With LDA, we obtain for LiScAuAl in F-43m, cubic a hole mass (harmonic mean over directions) of 0.432 m_e.

Calculations on MgAl$_2$Se$_4$ in R-3m, rhombohedral with LDA yield a hole mass (harmonic mean over directions) of 0.664 m_e.

Calculations on RhAsP in P2$_1$, monoclinic with TASK (remark: doubtful) yield a hole mass (harmonic mean over directions) of 0.449 m_e.

With r2SCAN+D3(BJ), we obtain for a freestanding sheet of CdAt$_2$ in R-3m, rhombohedral (layer count 3) a hole mass (harmonic mean over directions) of 0.591 m_e.

With rMS-RPBEl, we obtain for Li$_2$CdSiTe$_4$ in I-42m, tetragonal a hole mass (harmonic mean over directions) of 1.047 m_e.

With SG4, we obtain for Ga$_{2}$InAlAg$_{4}$S$_{8}$ in C2/m a hole mass (harmonic mean over directions) of 0.817 m_e.

Calculations on Ba$_2$SnSiS$_6$ in C2, monoclinic with mTASK yield a hole mass (harmonic mean over directions) of 1.567 m_e and a median energy of the optical transitions of 8.530 eV.

Calculations on CdAl$_4$As$_4$S in Cm, monoclinic with r2SCAN yield a hole mass (harmonic mean over directions) of 0.325 m_e and a median energy of the optical transitions of 5.005 eV.

Calculations on magnesium molybdate in P4/nbm, tetragonal with WC yield a hole mass (harmonic mean over directions) of 2.791 m_e.

Calculations on a freestanding sheet of ordered HfS$_{0.5}$Se$_{1.5}$ in P2$_1$/m, monoclinic (layer count 2) with GLLB-SC yield a hole mass (harmonic mean over directions) of 0.232 m_e.

Calculations on Hf3SnO8 in P2 with HSE06 (remark: doubtful) yield a hole mass (harmonic mean over directions) of 2.178 m_e.

With WC, we obtain for BaSr$_2$Mg$_3$O$_6$ in C2, monoclinic a hole mass (harmonic mean over directions) of 2.774 m_e and an energy of mixing from BaMgO2 and SrMgO2 in the P3121 structure of 2.889 meV/atom.

Calculations on Al$_3$Ga$_3$NP$_3$As$_2$ in Pm, monoclinic with mTASK yield a hole mass (harmonic mean over directions) of 0.297 m_e.

Calculations on Ra$_2$Mg$_2$SbPH$_2$ in Pm, monoclinic with r2SCAN (remark: doubtful) yield a hole mass (harmonic mean over directions) of 0.603 m_e.

With mBJ, we obtain for K2TlInAu4I8 in P222, No. 16 a hole mass (harmonic mean over directions) of 1.181 m_e.

With r2SCAN+D3(BJ)-ATM, we obtain for SnGeSSe$_3$ in P2$_1$/m, monoclinic a hole mass (harmonic mean over directions) of 0.476 m_e.

Calculations on Ba2In2O5 in C2/m with PBEsol (remark: doubtful) yield a hole mass (harmonic mean over directions) of 1.033 m_e.

With HSE12, we obtain for Mg$_6$NiO$_8$ in Fm-3m, cubic a hole mass (harmonic mean over directions) of 1.324 m_e, a shear modulus (Hill average) of 118.4 GPa, a Young's modulus (Hill average) of 284.9 GPa, an elastic constant C11 of 301.9 GPa, an elastic constant C12 of 89.18 GPa and an elastic constant C44 of 127.1 GPa.

With PBEsol, we obtain for Al$_3$N$_2$As in Cmc2$_1$, orthorhombic (remark: doubtful) a hole mass (harmonic mean over directions) of 0.875 m_e.

With PBEsol, we obtain for NaMg$_2$AlSe$_3$S in Cm, monoclinic (remark: doubtful) a hole mass (harmonic mean over directions) of 0.594 m_e.

With PBEsol+D3(BJ), we obtain for a sheet of PbCdBr2I2 in C2/m (4 layers) a hole mass (harmonic mean over directions) of 0.698 m_e.

With PBEsol, we obtain for Hf2Pt2GaBi in I-42d a hole mass (harmonic mean over directions) of 0.368 m_e.

Calculations on KCuTe in P-6m2, hexagonal with r2SCAN yield a hole mass (harmonic mean over directions) of 0.276 m_e.

With TPSS, we obtain for Mg12S10TeSe in C2 (remark: doubtful) a hole mass (harmonic mean over directions) of 0.924 m_e.

Calculations on Hg$_3$In$_2$GaTe$_3$I$_3$ in P31m, trigonal with HSE06+D3(BJ) yield a hole mass (harmonic mean over directions) of 0.305 m_e, a shear modulus (Hill average) of 13.52 GPa, a Young's modulus (Hill average) of 34.44 GPa, a highest zone-centre vibration of the computed cell of 242.7 cm⁻¹, an energy of mixing from HgGaTeI and HgInTeI in the P3m1 structure of 0.586 meV/atom and a Poisson's ratio (Hill average) of 0.274.

Calculations on Al$_3$GaBP$_5$ in Cm, monoclinic with r2SCAN yield a hole mass (harmonic mean over directions) of 0.306 m_e, a shear modulus (Hill average) of 61.83 GPa, a Young's modulus (Hill average) of 153.3 GPa, an energy of mixing from Al3B2P5 and Al3Ga2P5 in the Imm2 structure of 18.89 meV/atom, a Poisson's ratio (Hill average) of 0.240 and a Vickers hardness (empirical estimate) of 9.336 GPa.

Calculations on ZnGa$_2$PoTe$_3$ in Cm, monoclinic with PBEsol (remark: doubtful: the gap is so narrow that the bands may be inverted) yield a hole mass (harmonic mean over directions) of 0.229 m_e.

With vdW-DF2, we obtain for ScIn$_3$GaN$_5$ in Imm2, orthorhombic a hole mass (harmonic mean over directions) of 0.633 m_e.

Calculations on CsScGeBr$_6$ in P312, trigonal with r2SCAN (remark: doubtful) yield a hole mass (harmonic mean over directions) of 6.140 m_e.

Calculations on Sn$_2$GeSiO$_8$ in Imm2, orthorhombic with r2SCAN yield a hole mass (harmonic mean over directions) of 1.399 m_e.

Calculations on Ag$_4$AlIn$_3$Se$_8$ in C2, monoclinic with r2SCAN yield a hole mass (harmonic mean over directions) of 0.267 m_e and an energy of mixing from AgInSe2 and AgAlSe2 in the I-42d structure of 3.813 meV/atom.

Calculations on MgCd4Se5 in I-4 with LDA yield a hole mass (harmonic mean over directions) of 0.186 m_e.